Computed values

r2SCAN+rVV10 predicts that monoclinic (P21/c) HfO2 with Ho on 12.5% of the cation sites and compensating vacancies on 3.12% of the O sites (stress-free, one quasi-random Hf28Ho4O62 cell) (remark: not checked against measurements) has an average ion-clamped dielectric constant ε_∞ of 4.47.

r2SCAN+rVV10 gives t-Hf0.5Zr0.5O2:Tb (P42/nmc) with 6.25% Tb on the cation sublattice and 1.56% charge-compensating V_O on the O sublattice (fully relaxed, single Hf15Zr15Tb2O63 SQS) (remark: not checked against measurements) an average ion-clamped dielectric constant ε_∞ of 4.89.

r2SCAN+rVV10 predicts that (Ge, Ce) co-doped monoclinic Hf0.5Zr0.5O2 (P21/c) with 6.25% Ge and 6.25% Ce on the cation sites (fully relaxed, single Hf14Zr14Ge2Ce2O64 SQS) (remark: not checked against measurements) has an average ion-clamped dielectric constant ε_∞ of 4.81.

LDA predicts that tetragonal (P42/nmc) Hf0.5Zr0.5O2 with La on 12.5% of the cation sites, Ti on 6.25% of the cation sites and compensating vacancies on 3.12% of the O sites (stress-free, one quasi-random Hf13Zr13La4Ti2O62 cell) (remark: not checked against measurements; the tetragonal cell is distorted, and is tetragonal only on average) has an average ion-clamped dielectric constant ε_∞ of 5.36.

GGA-PBEsol predicts that (Ba, Nb) co-doped monoclinic ZrO2 (P21/c) with 6.25% Ba and 12.5% Nb on the cation sites (fully relaxed, single Zr26Nb4Ba2O64 SQS) (remark: not checked against measurements) has an average ion-clamped dielectric constant ε_∞ of 5.50.

GGA-PBEsol gives polar o-HfO2 co-doped on the cation sublattice with Y (12.5%) and Mo (6.25%) (fully relaxed, single Hf26Y4Mo2O64 SQS) (remark: not checked against measurements) an average ion-clamped dielectric constant ε_∞ of 5.31.

LDA predicts that Hf0.5Zr0.5O2 (monoclinic, P21/c) with an Se anion-site fraction of 1.56% (fully relaxed, single Hf16Zr16O63Se SQS) (remark: not checked against measurements) has an average ion-clamped dielectric constant ε_∞ of 5.33.

HSE06 predicts that monoclinic (P21/c) Hf0.75Zr0.25O2 with Mg on 6.25% of the cation sites and compensating vacancies on 3.12% of the O sites (stress-free, one quasi-random Hf23Zr7Mg2O62 cell) (remark: not checked against measurements) has an average ion-clamped dielectric constant ε_∞ of 4.20.